1. OSeZr in P2<sub>1</sub>3: DFT-r2SCAN electronic permittivity by r2SCAN 8.27
2. H<sub>6</sub>LiRuY in F-43m: DFT-r2SCAN electronic permittivity by r2SCAN 5.11
3. F<sub>6</sub>In<sub>2</sub>Si in P-3m1: DFT-r2SCAN electronic permittivity by r2SCAN 3.23
4. CdMg<sub>5</sub>O<sub>12</sub>Te<sub>2</sub> in P1: DFT-r2SCAN electronic permittivity by r2SCAN 3.27
5. AgI<sub>2</sub>Na in Pmn2<sub>1</sub>: DFT-r2SCAN electronic permittivity by r2SCAN 3.39
6. LaAcO2Te in Cmcm: DFT-r2SCAN electronic permittivity by r2SCAN 5.86
7. Br<sub>2</sub>Cl<sub>2</sub>MgTl<sub>2</sub> in I4/mmm: DFT-r2SCAN electronic permittivity by r2SCAN 3.97
8. Al<sub>2</sub>CaP<sub>2</sub> in P6<sub>3</sub>/mmc: DFT-r2SCAN electronic permittivity by r2SCAN 9.15
9. AgBr<sub>6</sub>Cs<sub>2</sub>Sb in P-3m1: DFT-r2SCAN electronic permittivity by r2SCAN 3.86
10. BeF<sub>4</sub>Sn in C2: DFT-r2SCAN electronic permittivity by r2SCAN 2.50
11. cubic BaCl2 in Fm-3m: DFT-r2SCAN electronic permittivity by r2SCAN 2.80
12. CuLuS<sub>2</sub> in Pnma: DFT-r2SCAN electronic permittivity by r2SCAN 7.27
13. Ag<sub>3</sub>AuS<sub>2</sub> in I4<sub>1</sub>32: DFT-r2SCAN electronic permittivity by r2SCAN 10.50
14. BaHNSr in P3m1: DFT-r2SCAN electronic permittivity by r2SCAN 5.73
15. SrB4O7 in Pmn21: DFT-r2SCAN electronic permittivity by r2SCAN 3.03
16. AuLi<sub>4</sub>NaO<sub>4</sub> in C2/m: DFT-r2SCAN electronic permittivity by r2SCAN 3.60